Simulation summary

[r²SCAN] orthorhombic CaBaSiSeS3 (#62): volume = 28.2 Å³/atom